Computed values

We ran ωB97X-D3(BJ) on the gas-phase protolysis Ir(EtCp)(CO)2 + N2H4 → Ir(NH2NH)(CO)2 + EtCpH (EtCpH: 1-ethylcyclopentadiene) and found that its Ir-N distance (new bond in the first product) is 2.03 Å, its Ir-N Mayer bond order (new bond in the first product) is 1.27, its Hirshfeld charge on the Ir in the first product is 0.01 e, its H-C distance (new bond in the second product) is 1.11 Å and its H-C Mayer bond order (new bond in the second product) is 0.92.